the RPA on two polymorphs (on PBE's orbitals) predicts that aluminium hydride (Cmcm) has an energy above the other structure by the RPA of 9 meV per atom.